DFT results

With r²SCAN, we obtain for Ba2Te3Se3 [Cm] a shear modulus of 20 GPa and a Young's modulus of 50 GPa.
Calculations on RbHfAsSe [P21/m] with r²SCAN yield a volume of 27.3 Å³ per atom.
Calculations on the (11-2) face of Ta2Y5O12 [C2/m, monoclinic] with r²SCAN yield an ionization potential of 2.97 eV.
With HSE06, we obtain for praseodymium orthogallate [R-3c, rhombohedral] (remark: 4f levels left out) a theoretical band gap of 5.62 eV.
With r2SCAN+rVV10, we obtain for Al2InAgAs2S2 [P-4m2, tetragonal] a binding energy of a hydrogen-like donor of 25.3 meV, an orbital radius of a hydrogen-like donor of 28.7 Å and a static permittivity that screens a point charge of 9.9.
With HSE06, we obtain for tin(II) sulfate [Pnma, orthorhombic] a theoretical band gap of 5.47 eV.
With r²SCAN, we obtain for ordered ThMg0.5Zn0.5AsN [P-4m2, tetragonal] a shear modulus of 46 GPa and a Young's modulus of 115 GPa.
With r2SCAN+rVV10, we obtain for Ta2Se [P4/nmm, tetragonal] an exfoliation energy of 33.8 meV/Å² and an exfoliation energy without the dispersion term of 8.4 meV/Å².